r2SCAN and r2SCAN+rVV10 gives trigonal Ga1 S3 Si1 [P-31m] a max. polar LO freq. of 560 cm-1.
r²SCAN gives cubic Na10 Sn12 Sr1 [I-43m] a max. polar LO freq. of 168 cm-1.
r2SCAN and r2SCAN+rVV10 gives rhombohedral Bi2 Se6 Sr3 [R-3m] a max. polar LO freq. of 214 cm-1.
r2SCAN and PBEsol+U gives tetragonal Ba1 Ce2 Mn1 S5 [I4/mcm] a max. polar LO freq. of 400 cm-1.
r²SCAN predicts that CuAlTeS [I212121] has a max. polar LO freq. of 420 cm-1.
r2SCAN and HSE06 predicts that Gd2HfO5 [Pnma] has a max. polar LO freq. of 772 cm-1.
r²SCAN gives monoclinic Cu1 Mo2 O8 Sb1 [C2/c] a max. polar LO freq. of 880 cm-1.
r2SCAN and HSE06 predicts that monoclinic Ca1 F5 Pd1 [C2/c] has a max. polar LO freq. of 679 cm-1.